{"compound": "Co5Ru3", "space_group": "Cmmm", "method": "DFT (r2SCAN)", "total magnetic moment per atom [μ_B/atom]": 1.56}
{"compound": "Co₃(BO₃)₂", "space_group": "Pnnm", "method": "DFT (r2SCAN)", "density [g/cm^3]": 4.73, "E_hull (compound itself excluded from the hull) [meV/atom]": 58, "atomization energy per atom [eV/atom]": 5.75}
{"compound": "La₃HfPd₁₂", "space_group": "P4/mmm", "method": "DFT (r2SCAN)", "shear elastic modulus [GPa]": 55, "Young's modulus of elasticity [GPa]": 144}
{"compound": "AgClF", "space_group": "C2/c", "method": "hybrid DFT (HSE06)", "computed lowest direct bandgap [eV]": 1.65, "density [g/cm^3]": 4.31, "E_hull (compound itself excluded from the hull) [meV/atom]": 38}
{"compound": "MgHgCd₂Se₄", "space_group": "I4̄2m", "method": "DFT (r2SCAN)", "optical dielectric constant calculated with r2SCAN": 6.53}
{"compound": "AgIn2AsTe2", "space_group": "Cc", "system": "temperature: 600, bands: hse06, carriers: electrons, doping: 19", "method": "strained cells' stresses (r²SCAN+rVV10)", "longitudinal elastic stiffness given to AMSET [GPa]": 71}
{"compound": "(0001) InSiS₃ surface", "space_group": "P3̄1m", "method": "r²SCAN+rVV10", "ionisation energy [eV]": 6.54}
{"compound": "MgHgZn₂S₄", "space_group": "I4̄2m", "method": "a photodiode's simulation (drift-diffusion, with HSE06's gap and AMSET on r²SCAN's bands)", "photodiode 3 dB bandwidth [GHz]": 6.37, "bandwidth-efficiency product (BEP) [GHz]": 6.37, "photodiode saturation current density [A/cm²]": 347.5, "photodiode quantum efficiency (QE) at 355 nm [%]": 100}